r2SCAN+rVV10 run on organosilicate glass (SiCOH) with CH2 as a quarter of its bridges (modelled as Si32C16O48H32), reaction Si-C + H2S → Si-SH + H-C of one molecule with one Si-C bond, at one 1.85 Å bond picked for a low transition state, with the attacked Si bonded to 2 O and 2 C, and the leaving C to 2 H and 2 Si at angles of 106°, 111° and 114° to the bond, in the product (remark: the glass is a bond-switching model) finished: d(Si–C) between the attacked and leaving atoms = 3.75 angstrom, distance from the molecule-derived S to the attacked Si site = 2.15 angstrom, distance between the attacking molecule's sulfur and the transferring hydrogen = 2.51 angstrom, r(leaving C···transferred H) = 1.09 angstrom
r2SCAN+rVV10 run on low-k organosilicate glass (SiCOH) with a 1:3 CH3:Si ratio (Si30C10O55H30 supercell), reaction Si-CH3 + HBr → Si-Br + CH4 of one molecule with one Si-CH3 bond, pre-reaction complex at one representative 1.83 Å Si–C bond, attacked Si coordinated by 3 O and 1 C, leaving C by 3 H and 1 Si at 109°, 111° and 112° to that bond (remark: the glass is a bond-switching model) finished: d(Si–C) between the attacked and leaving atoms = 1.83 angstrom, distance from the molecule-derived Br to the attacked Si site = 4.64 angstrom, distance between the attacking molecule's bromine and the transferring hydrogen = 1.43 angstrom, r(leaving C···transferred H) = 4.02 angstrom
r2SCAN+rVV10 run on amorphous silicon oxycarbide with 9% C and no H (modelled as Si42C10O64), reaction Si-C + CH3OH → Si-OCH3 + H-C of one molecule with one Si-C bond, at one 1.95 Å bond picked as typical, with the attacked Si bonded to 2 O and 2 C, and the leaving C to 4 Si at angles of 96°, 103° and 127° to the bond, in the product (remark: the glass is a bond-switching model) finished: d(Si–C) between the attacked and leaving atoms = 3.17 angstrom, distance from the molecule-derived O to the attacked Si site = 1.65 angstrom, distance between the attacking molecule's oxygen and the transferring hydrogen = 1.76 angstrom, r(leaving C···transferred H) = 1.09 angstrom
r2SCAN+rVV10 run on amorphous SiBCN with 8% H (modelled as Si28B24N54C8H10), reaction Si-C + CH3OH → Si-OCH3 + H-C of one molecule with one Si-C bond, at one 1.9 Å bond picked as typical, with the attacked Si bonded to 2 N and 2 C, and the leaving C to 2 B and 2 Si at angles of 95°, 115° and 130° to the bond, with the molecule beside it, before it reacts (remark: the glass is a bond-switching model; other bonds change too) finished: d(Si–C) between the attacked and leaving atoms = 1.90 angstrom, distance from the molecule-derived O to the attacked Si site = 5.28 angstrom, distance between the attacking molecule's oxygen and the transferring hydrogen = 1.01 angstrom, r(leaving C···transferred H) = 4.53 angstrom